{"formula": "Sr₂Bi₂Se₇ (strontium bismuth selenide)", "sg": "Imma, No. 74", "xc": "HSE06", "calculated Eg [eV]": 0.00}
{"formula": "Ni-Ir-Co compound Ni₃IrCo₄", "sg": "C222, No. 21", "xc": "PBEsol+DMFT", "calculated Eg [eV]": 0.00}
{"formula": "ScSeCl", "sg": "P6₃mc, No. 186", "xc": "mBEEF", "calculated Eg [eV]": 2.54}
{"formula": "Sr2Ca2Zn2Bi3As", "sg": "Cm", "xc": "PBEsol", "remark": "doubtful: the gap is so narrow that the bands may be crossed or inverted", "calculated Eg [eV]": 0.07}
{"formula": "Hf-Ag-In compound HfAgIn", "sg": "P6₃/mmc, No. 194", "xc": "HISS", "calculated Eg [eV]": 0.00}
{"formula": "InAl₄BP₆", "sg": "P3m1, No. 156", "xc": "HSEsol+SOC", "calculated Eg [eV]": 0.97}
{"formula": "Nb-Co-Pt compound NbCo₂Pt", "sg": "Fm3̄m, No. 225", "xc": "HSE03", "calculated Eg [eV]": 0.00}
{"formula": "CsH₂N", "sg": "Cm, No. 8", "case": "+2% biaxial strain in the (100) plane, other dimensions held", "xc": "r2SCAN", "calculated Eg [eV]": 2.33}
{"formula": "Cu-Ni-Sn compound Cu₃Ni₃Sn₂", "sg": "Fmmm, No. 69", "case": "-1.5% biaxial strain in the (100) plane", "xc": "PBEsol", "calculated Eg [eV]": 0.00}
{"formula": "Fe-Pt-Pd-Cu compound FePtPdCu", "sg": "F222, No. 22", "xc": "HSE06", "calculated Eg [eV]": 0.00}
{"formula": "In₃GaTeS₃", "sg": "Pm, No. 6", "case": "+1.5% biaxial strain in the (001) plane, other dimensions held", "xc": "PBEsol", "calculated Eg [eV]": 0.85}
{"formula": "CsRb2NaF4", "sg": "Imm2", "xc": "PBE0", "calculated Eg [eV]": 7.65}
{"formula": "NaSnN (sodium tin nitride)", "sg": "P6₃mc, No. 186", "xc": "HSE06+D3(BJ)", "calculated Eg [eV]": 1.86}
{"formula": "HfTi₂S₄Se₂", "sg": "P3̄m1, No. 164", "xc": "HSE06+D3(BJ)", "calculated Eg [eV]": 0.34}
{"formula": "SrCaMgPSb", "sg": "Cmc2₁, No. 36", "xc": "HSE06", "calculated Eg [eV]": 1.52}
{"formula": "Mg₂Ge₂PBi₂As", "sg": "C2, No. 5", "xc": "sX-LDA", "remark": "doubtful: the gap is so narrow that the bands may be crossed or inverted", "calculated Eg [eV]": 0.06}
{"formula": "Ag₄Ge₂Te₅S", "sg": "Cm, No. 8", "xc": "r2SCAN", "calculated Eg [eV]": 0.26}
{"formula": "high-temperature tetragonal NbPO₅", "case": "+0.8% biaxial strain in the (100) plane", "xc": "rev-vdW-DF2", "calculated Eg [eV]": 3.35}
{"formula": "SnPtS3Se", "sg": "Cm", "case": "+1% uniaxial strain along [001]", "xc": "r2SCAN+D3(BJ)", "calculated Eg [eV]": 0.69}
{"formula": "Mg₂PbS₃ (magnesium lead sulfide)", "sg": "P3̄m1, No. 164", "case": "+2% biaxial strain in the (0001) plane, other dimensions held", "xc": "WC", "calculated Eg [eV]": 1.32}
{"formula": "B₄N₂PAs", "sg": "R3m, No. 160", "case": "-1.5% uniaxial strain along [0001], other dimensions held", "xc": "HSE06", "calculated Eg [eV]": 0.76}
{"formula": "AgCuZnSiSe₄", "sg": "I4̄, No. 82", "xc": "HSE06", "calculated Eg [eV]": 1.93}
{"formula": "Rb2PtBr6", "sg": "Fm-3m", "case": "on the lattice of Rb2PtCl6", "xc": "PBEsol", "calculated Eg [eV]": 0.67}
{"formula": "NbZrCN", "sg": "R3m, No. 160", "xc": "r2SCAN+SOC", "calculated Eg [eV]": 0.00}